Calculated properties

Q: What does GGA-PBE give for Co$_{3}$Zn$_{2}$ (#166) (ferromagnetically ordered)?
A: The volume is 12.0 Å^3/atom.

Task: estimate the GGA-PBE result for NaLaZr$_{2}$O$_{6}$ (#123) (remark: doubtful).
Answer: m$_{h}$* (harmonic average over directions) 1.711 m_e

Q: What does PET-OMat-S (machine-learned potential) give for CeAgCuGe$_{2}$ (#119) (under biaxial strain of -1% in the (001) plane)?
A: The strain energy per atom is 1.418 meV atom⁻¹ and the ⟨σ$_{∥}$⟩ (tension positive) is -1.190 GPa.

Q: What does GGA-PBE give for ordered Al$_{0.5}$In$_{0.5}$N (#156)?
A: The softest optical mode frequency at q = 0 (negative if unstable) is 144.2 cm-1.

Q: What does PBE+U give for V$_{3}$MnO$_{4}$F$_{4}$ (#40)?
A: The unit-cell edge length a is 12.51 angstrom, the b-axis length is 6.679 angstrom and the lattice parameter c is 6.639 angstrom.

Task: estimate the SevenNet-0 (machine-learned potential) result for Zr3SiO8 (Pmm2).
Answer: volume 11.5 Å^3/atom

Task: estimate the LDA result for HfNb2TiO8 (Cmm2) (remark: doubtful).
Answer: DOS near E$_{F}$ (about ±0.4 eV) 0.536 states/eV per atom

Q: What does MACE-MPA-0 (machine-learned potential) give for TiVO$_{4}$ (#11) (under biaxial strain of -3% in the (100) plane)?
A: The strain energy per atom is 13.41 meV atom⁻¹ and the ⟨σ$_{∥}$⟩ (tension positive) is -3.910 GPa.

Q: What does r²SCAN give for PbSn9 (C2)?
A: The E$_{f}$ is 0.12 eV atom⁻¹.

Q: What does PBE+D3(BJ) give for Nb$_{2}$Mo$_{2}$SSe$_{7}$ (#156) (under biaxial strain of -0.5% in the (0001) plane)?
A: The unit-cell edge length a is 3.319 angstrom, the lattice parameter c is 25.10 angstrom, the mass density is 6.677 g cm⁻³, the nearest-neighbor distance averaged over all atoms is 2.536 angstrom, the shortest bond length from Mo to its first coordination sphere is 2.534 angstrom and the longest Mo bond length in the first coordination shell is 2.536 angstrom.

Q: What does PBE+D3(BJ) give for a nanosheet of GaSe (in the GaTe lattice)?
A: The computed lowest direct bandgap is 0.763 eV.

Task: estimate the GGA-PBEsol result for Mn$_{2}$AlAs (#4).
Answer: DOS near E$_{F}$ (about ±0.2 eV) 0.609 states/eV per atom, spin polarisation near the Fermi level -22.38 % and highest spin moment of any atom 2.175 μB